Calculated properties

IrRu5V2 in Amm2 / HSEsol / calculated band gap 0.0 eV
SnSrS2 in Cm / DFT-LDA / calculated band gap 0.2 eV
Ga3AlS4 in C2 / EV93 / calculated band gap 1.9 eV
AlGaPN in Pmm2 / DFT-LDA / calculated band gap 0.0 eV
Cd2Al2O5 in Ima2, on the lattice of Ca2Al2O5 / GGA-PBEsol / calculated band gap 0.9 eV
Mo2SeTe3 in Pm, uniaxial [100] strain of +3% / r2SCAN+rVV10 / calculated band gap 0.0 eV
Ac4AsPH4Br2 in C2/m / HSE / calculated band gap 2.2 eV
InAg2NaCl6 in R3, ε_biax = -3% in the (0001) plane / HISS / calculated band gap 4.0 eV